Relaxed structures from a DFT study of interstitial H near the interface of Si2N2O on Si(001)

They can include metastable forms and reference structures, such as a clean host or a free molecule. Learned potentials proposed many of the starting structures, and made any amorphous part.

A periodic cell (H17N100O50Si322, net moment 1 μB), relaxed in HSE06:
489
Lattice="11.5491 11.5491 0 -11.5491 11.5491 0 -0.0578 0.2343 28.0609" pbc="T T T"
O -4.206 7.486 0.098
O 7.343 7.489 0.096
N -0.22 0.231 0.165
N -0.222 11.78 0.168
N -8.042 14.881 0.369
N 3.507 14.876 0.37
Si -2.044 3.914 0.728
Si -5.007 11.503 0.677
Si 6.545 11.502 0.675
Si -2.044 15.464 0.729
Si -5.666 7.636 0.862
Si 5.883 7.637 0.861
Si 1.361 7.766 0.908
Si -10.166 11.885 0.891
Si 1.38 11.883 0.894
Si -6.447 15.247 0.942
Si 5.102 15.245 0.942
Si 1.363 19.315 0.91
Si -1.075 7.811 1.012
Si -1.847 11.657 0.98
Si 9.706 11.656 0.979
Si -1.073 19.361 1.012
Si 2.081 4.023 1.142
Si 2.083 15.57 1.143
Si -9.648 9.813 2.033
Si 1.894 9.81 2.037
Si -1.927 5.872 2.093
Si -5.588 9.654 2.094
Si 5.961 9.656 2.091
Si -5.732 13.363 2.125
Si 5.818 13.362 2.124
Si -1.924 17.422 2.093
Si 5.586 5.719 2.193
Si 5.586 17.266 2.194
Si -2.017 2.066 2.254
Si -1.796 9.689 2.252
Si -2.018 13.616 2.255
Si -1.789 21.237 2.255
Si 1.675 2.088 2.411
Si 1.92 5.984 2.367
Si 1.675 13.636 2.413
Si 1.923 17.531 2.368
Si -7.65 9.767 3.375
Si 3.898 9.77 3.371
Si -3.907 5.821 3.454
Si -7.743 13.471 3.489
Si 3.807 13.471 3.489
Si -3.905 17.372 3.451
Si -0.075 5.784 3.602
Si -3.766 9.627 3.569
Si 7.785 9.631 3.564
Si 0.088 9.762 3.609
Si -3.918 13.549 3.598
Si 7.632 13.548 3.597
Si -0.071 17.333 3.602
Si 0.102 21.312 3.608
Si -0.185 2.051 3.743
Si 3.825 5.94 3.691
Si -0.185 13.6 3.744
Si 3.826 17.487 3.694
Si -3.875 3.946 4.902
Si 3.833 3.89 4.865
Si -3.868 7.715 4.915
Si -0.027 7.784 4.904
Si -7.682 7.909 4.915
Si 3.863 7.913 4.907
Si -7.72 11.6 4.886
Si -3.85 11.589 4.911
Si 3.828 11.601 4.887
Si 7.701 11.59 4.911
Si 3.834 15.437 4.868
Si -3.874 15.497 4.901
Si -3.864 19.268 4.907
Si -0.003 19.334 4.903
Si -0.032 0.085 5.011
Si -0.07 3.955 5.05
Si -0.036 11.633 5.011
Si -0.069 15.504 5.05
Si 1.91 7.814 6.247
Si -5.806 15.5 6.244
Si 5.744 15.495 6.249
Si -2.003 3.947 6.338
Si 1.93 3.906 6.268
Si -5.781 7.814 6.301
Si -1.948 7.762 6.298
Si 5.768 7.818 6.288
Si -9.622 11.63 6.296
Si -5.791 11.618 6.254
Si -1.969 11.604 6.332
Si 1.924 11.632 6.294
Si 5.758 11.62 6.253
Si 9.583 11.608 6.331
Si -2.003 15.5 6.337
Si 1.931 15.453 6.27
Si -1.929 19.329 6.27
Si 1.927 19.348 6.271
Si 1.926 2.006 7.65
Si 1.917 5.862 7.575
Si 5.735 5.86 7.623
Si -5.787 13.57 7.602
Si 5.762 13.567 7.608
Si 1.941 17.386 7.608
Si 5.736 17.4 7.636
Si -1.962 5.851 7.689
Si -9.647 9.71 7.659
Si -5.787 9.735 7.667
Si -1.976 9.688 7.688
Si 1.894 9.712 7.651
Si 5.762 9.735 7.661
Si 9.582 9.69 7.678
Si -1.967 13.553 7.663
Si 1.922 13.557 7.65
Si 9.586 13.555 7.665
Si -1.938 17.428 7.653
Si -0.014 2.008 8.995
Si -3.899 5.843 9.024
Si 0.011 5.81 8.975
Si 3.797 5.865 8.964
Si -7.717 9.73 9.026
Si -0.021 9.699 9.018
Si 3.825 9.732 9.013
Si 7.662 9.737 9.046
Si -7.696 13.579 8.988
Si -3.894 13.559 9.005
Si -0.02 13.558 8.995
Si 3.846 13.583 8.99
Si 7.66 13.566 9.009
Si -3.872 17.431 8.976
Si 0.013 17.361 8.974
Si 3.823 17.377 9.01
Si -0.018 21.249 9.018
Si -3.895 9.734 9.06
Si 3.763 3.961 10.334
Si 0.005 7.729 10.317
Si 3.821 7.774 10.322
Si 7.65 7.782 10.349
Si -3.824 15.506 10.325
Si 0.008 19.279 10.317
Si 3.826 19.311 10.331
Si -0.016 0.101 10.363
Si 0 3.907 10.395
Si -3.905 7.771 10.36
Si -0.018 11.65 10.362
Si -7.713 11.691 10.379
Si -3.891 11.682 10.42
Si 3.835 11.688 10.363
Si 7.662 11.68 10.404
Si -0.005 15.458 10.392
Si 3.817 15.463 10.413
Si 7.664 15.46 10.41
Si -5.804 15.816 11.482
Si -1.933 7.729 11.633
Si -1.933 19.287 11.627
Si -5.829 7.703 11.706
Si 1.917 7.767 11.687
Si 5.721 7.785 11.692
Si -9.638 11.714 11.727
Si -1.934 11.655 11.728
Si 1.912 11.718 11.72
Si 9.615 11.661 11.724
Si 1.918 19.31 11.691
Si -1.934 3.898 11.758
Si 1.901 3.903 11.815
Si -5.823 11.62 11.789
Si 5.728 11.706 11.766
Si -1.936 15.449 11.758
Si 5.735 15.434 11.787
Si 1.894 15.453 11.81
H -5.887 14.543 12.561
Si -1.921 9.653 12.947
Si -1.922 21.209 12.944
Si -5.854 9.634 12.997
Si -9.643 9.74 12.955
Si 1.905 9.746 12.952
Si 5.696 9.717 12.981
Si -1.972 17.416 13.049
Si -1.973 5.861 13.057
Si 1.92 5.878 13.107
Si 5.747 5.91 13.108
Si 1.921 17.423 13.111
Si 5.745 17.356 13.116
Si -1.892 1.986 13.175
Si -1.899 13.531 13.173
Si -9.653 13.542 13.265
Si 1.886 13.549 13.258
Si 5.719 13.572 13.253
Si -5.836 13.245 13.519
Si -3.876 9.526 14.205
Si 7.667 9.546 14.196
Si -7.781 9.682 14.344
Si 3.773 9.697 14.334
Si 0 9.825 14.28
Si 0 21.375 14.278
Si -0.054 5.992 14.387
Si -0.057 17.54 14.384
Si -3.873 5.774 14.465
Si 3.848 5.792 14.498
Si 7.732 13.489 14.522
Si -3.871 17.325 14.452
Si 3.848 17.346 14.508
Si -3.764 13.448 14.598
Si -0.032 2.04 14.689
Si 3.787 13.531 14.704
Si -0.036 13.589 14.687
Si -7.816 13.478 14.796
Si -3.873 11.326 15.619
Si 7.658 11.366 15.589
Si -3.946 7.741 15.736
Si 3.776 7.797 15.713
Si -0.022 7.996 15.667
Si -3.949 19.298 15.721
Si 3.769 19.343 15.728
Si -0.024 19.545 15.663
Si 0.002 4.19 15.847
Si -0.003 15.739 15.845
Si -3.736 3.888 15.899
Si -7.778 11.392 15.948
Si 3.795 11.435 15.908
Si -0.108 11.491 15.942
Si -3.738 15.445 15.9
Si -0.111 23.04 15.941
Si 3.808 3.998 16.087
Si 3.803 15.546 16.082
Si -1.992 8.212 16.916
Si -5.706 10.668 16.906
Si 5.845 10.681 16.891
Si -1.997 19.774 16.904
Si 1.853 7.862 17.081
Si -5.898 8.163 17.062
Si 5.654 8.167 17.051
Si 1.842 19.402 17.09
Si -2.169 11.094 17.183
Si 9.364 11.119 17.16
Si -5.655 15.205 17.229
Si 5.892 15.21 17.227
Si -1.819 4.42 17.311
Si 1.799 4.639 17.326
Si -9.737 11.077 17.279
Si 1.831 11.1 17.26
Si -1.823 15.98 17.307
Si 1.795 16.183 17.326
N 1.687 6.299 18.026
N 1.907 9.441 17.98
N 9.099 9.591 18.042
O -2.255 12.532 18.014
O 9.286 12.548 18.004
N 1.679 17.84 18.031
N 1.883 20.972 17.995
N -2.435 9.57 18.065
H -1.493 3.344 18.268
N -5.462 13.73 18.26
N 6.084 13.734 18.258
H -1.51 14.903 18.267
O -6.226 7.247 18.425
O 5.328 7.245 18.412
O 1.5 3.489 18.479
Si -1.777 6.575 18.468
O 1.49 15.038 18.481
Si -1.78 18.137 18.459
N -9.616 12.194 18.614
N 1.938 12.2 18.608
N -5.242 16.225 18.624
N 6.301 16.228 18.624
Si -5.393 12.034 18.73
Si 6.156 12.038 18.724
N -3.285 7.146 19.097
N -3.288 18.71 19.085
Si 1.73 2.198 19.421
Si 5.503 5.965 19.417
Si 1.729 13.748 19.422
Si 5.499 17.513 19.424
Si -3.244 8.838 19.485
Si 8.303 8.854 19.471
Si -2.699 12.994 19.49
Si 8.848 13.002 19.485
Si -4.906 14.796 19.505
Si 6.639 14.799 19.504
N -0.525 7.036 19.645
N -6.69 11.205 19.609
N 4.86 11.209 19.602
N -0.53 18.588 19.642
Si 1.119 6.55 19.68
Si 1.661 9.447 19.685
Si -8.233 11.881 19.716
Si 3.318 11.886 19.712
Si 1.113 18.094 19.685
Si 1.654 20.988 19.699
H -3.643 6.663 19.914
O -4.726 9.384 19.936
O 6.82 9.392 19.926
N -4.055 12.022 19.88
N 7.495 12.026 19.874
H -3.644 18.231 19.906
N 4.111 5.123 19.993
O 0.086 9.643 20.035
N -8.178 13.59 19.965
N 3.37 13.594 19.967
N -3.305 14.553 19.964
N 8.242 14.56 19.961
N 4.106 16.673 19.998
O 0.082 21.195 20.05
N 2.111 7.902 20.336
N 2.107 19.444 20.346
O -1.427 12.71 20.45
O 10.122 12.717 20.442
N -9.019 10.612 20.613
N 2.53 10.618 20.609
Si -0.698 8.391 20.722
Si 5.518 10.013 20.749
Si -7.431 14.955 20.658
Si 4.117 14.956 20.662
Si -0.705 19.939 20.724
N 1.347 5.305 20.779
O -5.287 6.466 20.83
Si -6.03 10.008 20.755
O -5.84 14.657 20.84
O 5.707 14.659 20.841
N 1.341 16.851 20.785
O -5.285 18.02 20.823
N 0.808 2.487 20.933
N -2.315 8.784 20.947
N 0.807 14.032 20.936
N -2.321 20.341 20.937
Si 3.003 5.467 21.238
Si 2.997 17.015 21.244
N -6.819 8.587 21.437
N 4.732 8.591 21.43
Si -0.704 2.064 21.587
Si -4.056 11.88 21.595
Si 7.494 11.884 21.59
Si -0.703 13.609 21.591
Si -3.115 3.257 21.675
Si -3.114 14.802 21.677
O -1.505 3.49 21.779
Si 1.344 3.895 21.786
Si 3.081 8.129 21.8
O -1.505 15.034 21.783
Si 1.341 15.44 21.791
Si 3.079 19.674 21.808
N 3.061 3.873 21.874
N 3.058 15.421 21.879
N -5.523 11.134 21.996
N 6.026 11.138 21.99
H -3.855 4.43 22.12
Si -5.643 7.444 22.107
Si 5.907 7.447 22.101
H -3.855 15.975 22.12
O -0.03 8.179 22.19
O -0.039 19.718 22.19
Si -9.126 10.769 22.287
Si 2.423 10.771 22.283
N -2.839 10.972 22.344
N 8.71 10.976 22.34
N 3.07 6.579 22.507
Si -2.865 9.288 22.484
Si 8.683 9.292 22.478
N -3.508 13.311 22.487
N 8.042 13.315 22.483
N 3.067 18.125 22.514
N -4.382 8.471 22.742
N 7.168 8.472 22.738
O -7.936 11.713 22.74
O 3.614 11.716 22.736
O -10.467 11.431 22.84
O 1.082 11.43 22.839
N -8.967 9.246 22.989
N 2.586 9.249 22.985
N -0.795 1.418 23.206
Si -6.416 11.87 23.229
Si 5.133 11.872 23.226
N -0.796 12.964 23.212
N 0.801 4.258 23.433
Si -2.409 12.261 23.407
Si 9.14 12.265 23.403
N -6.385 13.581 23.39
N 5.163 13.582 23.391
H -5.51 14.082 23.411
H 6.038 14.085 23.413
N 0.798 15.803 23.437
N -6.167 6.387 23.472
N 5.384 6.389 23.467
H -4.771 8.816 23.618
H 6.782 8.812 23.617
Si -0.457 8.07 23.749
Si -0.46 19.616 23.75
Si 0.813 1.089 23.886
O -3.604 6.051 23.873
N -1.817 9.126 23.917
Si 0.814 12.634 23.889
O -3.603 17.6 23.872
N -1.819 20.676 23.912
Si 3.776 5.976 23.987
N -1.024 6.497 23.953
N -9.355 13.684 23.961
N 2.193 13.68 23.965
Si 3.775 17.522 23.992
N -1.025 18.043 23.957
Si -7.683 14.158 24.301
Si 3.865 14.156 24.304
N 3.49 4.32 24.439
Si -0.236 5.097 24.423
N 3.488 15.866 24.444
Si -0.238 16.643 24.426
Si -5.022 5.977 24.622
Si 2.186 9.349 24.64
Si -5.022 17.529 24.62
Si 2.181 20.896 24.644
Si 1.885 3.69 24.675
Si 1.884 15.235 24.68
Si -2.345 5.939 24.836
N 0.873 8.208 24.845
N -6.14 11.361 24.827
N 5.411 11.36 24.824
Si -2.347 17.486 24.838
N 0.869 19.754 24.847
H -9.799 10.681 24.939
H 1.759 10.684 24.935
N -3.021 11.575 24.908
N 8.529 11.578 24.905
N -1.676 4.355 25.028
N -1.678 15.902 25.03
H -6.353 10.424 25.141
H 5.199 10.423 25.136
Si -2.341 10.042 25.281
Si 9.209 10.043 25.277
O -5.002 16.041 25.259
O 6.547 16.038 25.258
N 3.206 6.796 25.401
O -10.986 12.264 25.446
O 0.562 12.258 25.449
N 3.205 18.343 25.404
O -8.113 9.301 25.745
O 3.44 9.302 25.742
O -5.113 7.135 25.768
O 6.436 7.139 25.764
N 0.689 5.515 25.861
Si 1.512 6.978 25.869
N 0.69 17.06 25.863
Si 1.511 18.524 25.871
N -7.422 13.634 25.97
N 4.126 13.63 25.971
O -3.462 9.197 26.113
O 8.09 9.198 26.111
Si -6.128 12.538 26.07
Si 5.422 12.536 26.069
N -4.681 13.515 26.143
N 6.868 13.513 26.143
O -2.643 6.686 26.247
O -2.645 18.234 26.249
N 1.637 3.238 26.341
O -1.138 10.494 26.285
N -1.753 13.292 26.33
N 9.797 13.293 26.328
N 1.636 14.782 26.344
O -1.135 22.046 26.279
Si -3.289 12.537 26.372
Si 8.261 12.537 26.371
Si -1.784 3.437 26.456
Si -0.573 12.028 26.543
Si 10.977 12.03 26.541
Si -1.784 14.984 26.459
Si -3.851 7.716 26.605
Si 3.54 7.948 26.65
Si -4.667 15.177 26.614
Si 6.882 15.176 26.614
Si -3.851 19.267 26.603
Si 3.538 19.497 26.652
Si -8.604 13.986 27.15
Si 2.945 13.981 27.153
Si 0.803 4.417 27.258
Si 0.803 15.963 27.26
N -3.171 3.882 27.378
N 1.98 7.664 27.39
N -3.171 15.431 27.38
N 1.979 19.212 27.392
O -6.099 11.684 27.466
O 5.453 11.68 27.463
O -5.752 15.773 27.61
O 5.797 15.771 27.61
N -0.756 3.992 27.701
O -6.849 8.02 27.736
O 4.701 8.02 27.735
H -1.54 8.175 27.661
N -0.756 15.538 27.704
H -1.536 19.725 27.661
O -9.14 12.569 27.794
O 2.408 12.564 27.797
N 8.144 11.849 28.007
N -3.409 11.851 28.008

A periodic cell (H17N100O50Si322, charge -1), relaxed in HSE06:
489
Lattice="11.5491 11.5491 0 -11.5491 11.5491 0 -0.0578 0.2343 28.0609" pbc="T T T"
O -4.208 7.489 0.095
O 7.341 7.487 0.095
N -0.222 0.225 0.168
N -0.22 11.774 0.168
N -8.042 14.87 0.371
N 3.507 14.873 0.371
Si -2.043 3.909 0.732
Si -5.006 11.498 0.679
Si 6.543 11.497 0.678
Si -2.044 15.457 0.732
Si -5.668 7.633 0.863
Si 5.881 7.631 0.863
Si 1.362 7.758 0.912
Si -10.168 11.877 0.896
Si 1.382 11.877 0.895
Si -6.447 15.238 0.946
Si 5.102 15.24 0.944
Si 1.361 19.309 0.911
Si -1.074 7.804 1.014
Si -1.844 11.649 0.983
Si 9.704 11.648 0.983
Si -1.076 19.351 1.015
Si 2.083 4.013 1.146
Si 2.082 15.564 1.146
Si -9.654 9.802 2.043
Si 1.896 9.801 2.042
Si -1.927 5.865 2.095
Si -5.589 9.648 2.098
Si 5.96 9.648 2.097
Si -5.732 13.355 2.13
Si 5.817 13.356 2.128
Si -1.928 17.411 2.098
Si 5.586 5.711 2.195
Si 5.586 17.261 2.194
Si -2.017 2.058 2.257
Si -1.791 9.679 2.26
Si -2.017 13.607 2.259
Si -1.793 21.227 2.258
Si 1.676 2.079 2.417
Si 1.924 5.973 2.369
Si 1.675 13.629 2.416
Si 1.923 17.525 2.368
Si -7.652 9.758 3.382
Si 3.898 9.756 3.381
Si -3.907 5.812 3.455
Si -7.742 13.46 3.498
Si 3.807 13.461 3.494
Si -3.908 17.358 3.459
Si -0.072 5.77 3.6
Si -3.766 9.618 3.573
Si 7.783 9.616 3.572
Si 0.095 9.745 3.62
Si -3.917 13.537 3.604
Si 7.632 13.538 3.601
Si -0.072 17.319 3.601
Si 0.091 21.294 3.62
Si -0.185 2.039 3.749
Si 3.826 5.926 3.698
Si -0.184 13.588 3.749
Si 3.826 17.479 3.695
Si -3.876 3.937 4.906
Si -3.867 7.703 4.917
Si -0.011 7.758 4.914
Si -7.684 7.897 4.919
Si 3.866 7.895 4.92
Si -7.72 11.589 4.896
Si -3.85 11.578 4.92
Si 3.828 11.59 4.892
Si 7.7 11.578 4.915
Si -7.714 15.427 4.878
Si 3.834 15.429 4.872
Si -3.877 15.484 4.911
Si -3.869 19.251 4.919
Si -0.019 19.309 4.915
Si -0.035 0.071 5.017
Si -0.034 11.62 5.017
Si -0.072 3.946 5.052
Si -0.067 15.495 5.052
Si -2.005 3.935 6.343
Si 1.925 3.892 6.271
Si -1.938 7.743 6.29
Si -5.781 7.803 6.304
Si 1.924 7.782 6.275
Si 5.767 7.794 6.307
Si -9.626 11.62 6.301
Si -5.791 11.61 6.266
Si -1.966 11.595 6.338
Si 1.926 11.618 6.302
Si 5.758 11.606 6.259
Si 9.58 11.593 6.338
Si 1.931 15.441 6.275
Si -5.805 15.473 6.265
Si -1.999 15.484 6.339
Si 5.743 15.485 6.254
Si -1.945 19.296 6.299
Si 1.918 19.329 6.267
Si 1.941 5.824 7.615
Si 5.735 5.833 7.648
Si -5.788 13.549 7.634
Si 5.761 13.556 7.612
Si 1.939 17.375 7.615
Si 5.735 17.39 7.641
Si 1.892 21.238 7.648
Si -1.962 5.841 7.693
Si -5.786 9.721 7.673
Si -1.964 9.665 7.674
Si 1.899 9.695 7.659
Si 5.762 9.719 7.666
Si 9.576 9.673 7.688
Si -9.622 13.549 7.652
Si -1.972 13.547 7.668
Si 1.923 13.544 7.656
Si 9.582 13.543 7.67
Si -1.963 17.388 7.692
Si -0.016 1.999 8.994
Si -3.9 5.831 9.032
Si 0.011 5.799 8.984
Si 3.82 5.809 9.024
Si -7.736 9.692 9.012
Si -3.872 9.695 9.044
Si -0.019 9.689 9.021
Si 3.83 9.711 9.022
Si -3.887 13.544 9.029
Si -0.02 13.549 8.993
Si -7.708 13.562 9.006
Si 3.848 13.569 8.995
Si 7.656 13.552 9.015
Si 0.01 17.348 8.984
Si -3.894 17.376 9.036
Si 3.823 17.365 9.018
Si -0.02 21.238 9.022
Si 7.657 9.716 9.056
Si 0.005 7.721 10.324
Si 3.828 7.752 10.334
Si -7.765 11.646 10.336
Si 0.006 19.27 10.324
Si 3.833 19.297 10.339
Si -0.026 0.094 10.365
Si -0.006 3.896 10.4
Si -3.912 7.757 10.367
Si 7.642 7.761 10.362
Si -3.835 11.633 10.378
Si -0.006 11.643 10.364
Si 3.842 11.672 10.366
Si 7.656 11.664 10.408
Si -7.736 15.443 10.423
Si -3.884 15.443 10.419
Si -0.005 15.445 10.399
Si 7.66 15.448 10.413
Si 3.818 15.451 10.417
H -5.783 13.391 10.712
Si -1.937 7.731 11.636
Si -5.818 11.94 11.599
Si -1.936 19.275 11.636
Si 5.72 7.724 11.715
Si -5.829 7.779 11.729
Si 1.919 7.758 11.693
Si -1.917 11.643 11.724
Si -9.652 11.703 11.722
Si 1.92 11.713 11.719
Si 9.607 11.655 11.724
Si 1.92 19.311 11.693
Si -1.938 3.893 11.761
Si 1.893 3.901 11.816
Si 5.728 11.681 11.773
Si -5.815 15.38 11.783
Si -1.935 15.445 11.762
Si 1.895 15.449 11.813
Si 5.733 15.444 11.791
Si -5.856 9.817 12.887
Si -1.923 21.204 12.945
Si -9.638 9.742 12.961
Si -1.93 9.654 12.954
Si 1.905 9.742 12.951
Si 5.694 9.68 12.985
Si -1.974 5.861 13.056
Si 1.922 5.872 13.117
Si -5.806 17.345 13.093
Si -1.975 17.409 13.061
Si 1.921 17.423 13.112
Si 5.744 17.391 13.1
Si -1.893 1.982 13.174
Si -1.905 13.528 13.175
Si 5.719 13.568 13.249
Si -9.653 13.543 13.262
Si 1.886 13.545 13.259
Si -5.839 13.588 13.329
Si 7.668 9.546 14.2
Si -3.92 9.561 14.162
Si -7.741 9.713 14.305
Si 3.771 9.698 14.336
Si -0.002 9.825 14.277
Si 0.002 21.373 14.277
Si -0.056 5.994 14.388
Si -0.056 17.544 14.388
Si -3.88 5.79 14.456
Si 3.857 5.803 14.503
Si 7.73 13.495 14.52
Si -3.883 17.33 14.458
Si 3.854 17.363 14.502
Si -3.816 13.494 14.552
Si -0.031 2.039 14.684
Si -7.77 13.539 14.743
Si 3.788 13.538 14.702
Si -0.04 13.589 14.683
Si -3.887 11.36 15.585
Si 7.658 11.371 15.587
Si -3.953 7.774 15.704
Si 3.772 7.804 15.717
Si -0.023 8 15.667
Si -3.949 19.302 15.723
Si 3.776 19.375 15.702
Si -0.023 19.55 15.666
Si 0.002 4.19 15.846
Si 0 15.74 15.846
Si -3.738 3.902 15.889
Si -7.759 11.432 15.906
Si 3.796 11.442 15.905
Si -0.11 11.494 15.938
Si -3.727 15.452 15.903
Si -0.108 23.042 15.938
Si 3.8 4.013 16.089
Si 3.809 15.559 16.073
Si -2.003 8.23 16.897
Si -5.705 10.688 16.886
Si 5.845 10.689 16.889
Si -1.998 19.779 16.904
Si -5.897 8.178 17.044
Si 1.85 7.868 17.081
Si 5.652 8.174 17.051
Si 1.857 19.418 17.075
Si -2.185 11.119 17.158
Si 9.367 11.123 17.158
Si -5.654 15.217 17.221
Si 5.895 15.218 17.221
Si -1.822 4.433 17.302
Si 1.801 4.648 17.324
Si -9.718 11.101 17.257
Si 1.829 11.105 17.258
Si -1.817 15.988 17.312
Si 1.802 16.193 17.318
N 1.684 6.307 18.028
N 1.905 9.448 17.982
N -2.447 9.593 18.046
N 9.1 9.597 18.044
O -2.26 12.55 18.004
O 9.287 12.553 18.004
N 1.69 17.853 18.023
N 1.903 20.994 17.983
H -1.508 3.364 18.271
N -5.464 13.742 18.259
N 6.086 13.743 18.257
H -1.497 14.919 18.28
Si -1.782 6.593 18.45
O -6.221 7.258 18.411
O 5.326 7.258 18.418
O 1.496 3.501 18.484
O 1.5 15.049 18.479
Si -1.778 18.142 18.456
N -9.61 12.206 18.607
N 1.939 12.208 18.608
N -5.244 16.236 18.624
N 6.305 16.236 18.62
Si -5.392 12.043 18.718
Si 6.156 12.045 18.72
N -3.286 7.163 19.088
N -3.284 18.714 19.089
Si 1.732 2.207 19.417
Si 5.502 5.974 19.415
Si 1.733 13.758 19.417
Si 5.503 17.526 19.412
Si -3.245 8.857 19.468
Si 8.305 8.859 19.47
Si -2.701 13.006 19.482
Si 8.848 13.008 19.483
Si -4.91 14.807 19.502
Si 6.64 14.808 19.501
N -0.529 7.047 19.636
N -6.688 11.216 19.603
N 4.861 11.216 19.603
N -0.524 18.598 19.637
Si 1.114 6.557 19.677
Si 1.661 9.454 19.685
Si -8.23 11.892 19.708
Si 3.319 11.893 19.71
Si 1.118 18.106 19.673
Si 1.662 21.002 19.685
H -3.638 6.684 19.909
O -4.727 9.395 19.931
O 6.822 9.397 19.932
N -4.054 12.03 19.874
N 7.494 12.032 19.874
H -3.64 18.235 19.909
N 4.108 5.133 19.994
O 0.088 9.653 20.039
N -8.178 13.6 19.968
N 3.372 13.601 19.967
N -3.308 14.563 19.963
N 8.241 14.565 19.962
N 4.11 16.683 19.992
O 0.09 21.204 20.042
N 2.109 7.908 20.338
N 2.111 19.456 20.337
O -1.429 12.721 20.444
O 10.12 12.721 20.444
N -9.016 10.624 20.609
N 2.531 10.625 20.61
Si -0.702 8.398 20.715
Si -6.031 10.019 20.747
Si 5.518 10.019 20.748
Si -7.432 14.965 20.657
Si 4.119 14.966 20.656
Si -0.699 19.948 20.717
N 1.341 5.315 20.782
O -5.287 6.477 20.822
O -5.842 14.669 20.841
O 5.709 14.67 20.839
N 1.344 16.863 20.778
O -5.287 18.025 20.824
N 0.806 2.492 20.933
N -2.317 8.799 20.934
N 0.807 14.043 20.931
N -2.315 20.35 20.935
Si 2.998 5.475 21.237
Si 3 17.025 21.236
N -6.817 8.598 21.433
N 4.731 8.598 21.433
Si -0.704 2.069 21.587
Si -4.055 11.889 21.588
Si 7.493 11.889 21.589
Si -0.704 13.619 21.586
Si -3.116 3.261 21.675
Si -3.116 14.809 21.674
O -1.507 3.493 21.783
Si 1.342 3.901 21.785
Si 3.08 8.134 21.8
O -1.506 15.043 21.782
Si 1.343 15.452 21.783
Si 3.081 19.683 21.799
N 3.058 3.882 21.874
N 3.059 15.432 21.873
N -5.522 11.141 21.991
N 6.026 11.142 21.991
H -3.857 4.432 22.121
Si -5.642 7.452 22.1
Si 5.907 7.452 22.101
H -3.855 15.981 22.121
O -0.038 8.175 22.185
O -0.037 19.724 22.186
Si -9.125 10.775 22.283
Si 2.424 10.776 22.284
N -2.84 10.979 22.34
N 8.708 10.98 22.34
N 3.069 6.585 22.508
Si -2.864 9.296 22.474
Si 8.685 9.296 22.474
N -3.508 13.318 22.485
N 8.041 13.318 22.484
N 3.07 18.134 22.508
N -4.378 8.473 22.738
N 7.171 8.473 22.738
O -7.935 11.715 22.747
O 3.614 11.717 22.744
O -10.467 11.435 22.838
O 1.082 11.436 22.839
N -8.968 9.252 22.984
N 2.582 9.253 22.984
N -0.796 1.421 23.207
Si -6.414 11.873 23.228
Si 5.135 11.874 23.228
N -0.796 12.971 23.207
N 0.8 4.261 23.434
Si -2.41 12.268 23.403
Si 9.139 12.268 23.404
N -6.385 13.584 23.392
N 5.164 13.585 23.392
H -5.511 14.089 23.405
H 6.038 14.088 23.409
N 0.801 15.811 23.433
N -6.165 6.392 23.467
N 5.383 6.391 23.468
H -4.759 8.807 23.622
H 6.789 8.81 23.62
Si -0.459 8.069 23.745
Si -0.46 19.618 23.745
Si 0.812 1.092 23.886
O -3.603 6.051 23.872
N -1.817 9.129 23.91
Si 0.812 12.642 23.887
O -3.604 17.599 23.872
N -1.817 20.678 23.91
Si 3.776 5.977 23.986
N -1.024 6.496 23.956
N -9.356 13.685 23.963
N 2.193 13.686 23.962
Si 3.776 17.527 23.985
N -1.026 18.045 23.955
Si -7.684 14.158 24.303
Si 3.865 14.159 24.303
N 3.49 4.321 24.44
Si -0.237 5.096 24.425
N 3.49 15.871 24.44
Si -0.237 16.646 24.424
Si -5.023 5.98 24.619
Si 2.182 9.349 24.64
Si -5.024 17.528 24.62
Si 2.181 20.898 24.639
Si 1.885 3.691 24.677
Si 1.885 15.242 24.677
Si -2.346 5.938 24.837
N 0.871 8.205 24.842
N -6.134 11.361 24.825
N 5.413 11.361 24.825
Si -2.347 17.486 24.837
N 0.87 19.754 24.843
H -9.801 10.681 24.937
H 1.749 10.682 24.938
N -3.019 11.579 24.906
N 8.529 11.578 24.906
N -1.677 4.354 25.03
N -1.676 15.903 25.03
H -6.347 10.424 25.136
H 5.201 10.424 25.136
Si -2.339 10.044 25.275
Si 9.209 10.044 25.275
O -5.003 16.042 25.262
O 6.547 16.041 25.26
N 3.205 6.796 25.401
O -10.989 12.264 25.446
O 0.561 12.264 25.446
N 3.205 18.346 25.4
O -8.114 9.303 25.741
O 3.436 9.302 25.742
O -5.113 7.14 25.764
O 6.436 7.14 25.764
N 0.69 5.512 25.863
Si 1.511 6.977 25.869
N 0.691 17.061 25.862
Si 1.511 18.526 25.869
N -7.424 13.629 25.97
N 4.125 13.63 25.97
O -3.458 9.197 26.109
O 8.091 9.197 26.11
Si -6.126 12.536 26.07
Si 5.422 12.537 26.07
N -4.68 13.513 26.145
N 6.869 13.513 26.144
O -2.645 6.685 26.248
O -2.646 18.233 26.248
N 1.638 3.236 26.342
O -1.135 10.495 26.279
N -1.752 13.292 26.332
N 9.796 13.292 26.331
N 1.638 14.785 26.342
O -1.135 22.044 26.279
Si -3.288 12.536 26.374
Si 8.26 12.536 26.374
Si -1.784 3.436 26.459
Si -0.572 12.028 26.543
Si 10.977 12.028 26.543
Si -1.784 14.985 26.459
Si -3.851 7.718 26.603
Si -4.667 15.175 26.616
Si 6.883 15.176 26.615
Si -3.851 19.266 26.604
Si 3.537 7.948 26.651
Si 3.537 19.498 26.65
Si -8.605 13.979 27.152
Si 2.943 13.98 27.152
Si 0.805 4.413 27.261
Si 0.804 15.962 27.261
N -3.171 3.881 27.38
N 1.978 7.662 27.39
N -3.171 15.43 27.38
N 1.978 19.212 27.389
O -6.096 11.68 27.465
O 5.452 11.68 27.465
O -5.753 15.766 27.612
O 5.796 15.767 27.611
N -0.756 3.988 27.703
O -6.85 8.019 27.734
O 4.699 8.017 27.735
H -1.538 8.171 27.663
N -0.756 15.539 27.703
H -1.54 19.715 27.664
O -9.144 12.561 27.795
O 2.406 12.562 27.795
N -3.406 11.845 28.008
N 8.142 11.844 28.008
